compound	case	theory	remark	result
clean W(110) surface	HfCl4 adsorbed on a full inhibitor layer of benzoic acid (bound by PhCOOH → C7H5O2* + ½ H2; 2.0 per nm²), surface cell area 1.48 nm²	transition-state theory on optB88-vdW//r²SCAN+rVV10	not checked against measurements; the inhibitors move aside, over an unknown barrier; with estimated vibrations	activation energy of non-dissociative desorption at 250 °C (Arrhenius) 0.86 eV; log10 of the rate constant for non-dissociative desorption in s⁻¹ at 150 °C 8.1; log10 of the rate constant for non-dissociative desorption in s⁻¹ at 250 °C 10.1; log10 of the rate constant for non-dissociative desorption in s⁻¹ at 350 °C 11.4
unpassivated a-HfO$_2$ slab without adsorbates	reaction Ru(EtCp)2 → Ru(EtCp)* + EtCp* (Ru(EtCp)2 = bis(ethylcyclopentadienyl)ruthenium), surface cell area 1.19 nm²	ωB97M-V//r²SCAN+rVV10	r2SCAN+rVV10 missed its lab check on barriers; a lower path may exist; one patch of a glass that a learned potential made	E$_{TS}$ relative to the separated reactants 1.08 eV
clean TiN(100)	reaction Y(MeCp)3 → C18H20Y* + H* (by C-H scission, with the H going to the surface's N; Y(MeCp)3 = tris(methylcyclopentadienyl)yttrium), 1.16 nm² supercell, gas pressure 10 Pa	transition-state theory on optB88-vdW//r²SCAN+rVV10	r2SCAN+rVV10 missed its lab check on sticking probabilities; the product can fall back, so it assumes a further step that takes 1 s; with estimated vibrations	log10 of the net turnover frequency in s⁻¹ at 150 °C, neglecting competing reactions -12.7; log10 of the net turnover frequency in s⁻¹ at 250 °C, neglecting competing reactions -13.2; log10 of the net turnover frequency in s⁻¹ at 350 °C, neglecting competing reactions -13.5; log10 of the net turnover frequency in s⁻¹ at 450 °C, neglecting competing reactions -13.7
OH-terminated amorphous SiO$_2$ (4.1 OH nm⁻²)	reaction [C8H18O3P]* + Mo(CO)6 → [C8H18O3P]Mo(CO)5* + CO at a full inhibitor layer of octylphosphonic acid (bound by OctPO3H2 + OH* → PC8H18O3* + H2O; 4.1 per nm²), surface cell area 1.45 nm²	ωB97M-V//r²SCAN+rVV10	not checked against measurements; one patch of a glass that a learned potential made; the slab has a lower form	ΔE$_{rxn}$ (separated reactants → adsorbed products) 2.42 eV; net reaction energy with reactants and products at infinite separation 2.10 eV